Calculated properties

When the Ga_Ta defect in Aurivillius-phase SBT (Cmc2_1) is calculated with r²SCAN, the dNN(Ga–O) at q = -2 is 1.93 Å and the displacement of Ga from the lattice site in charge state -2 is 0.03 Å.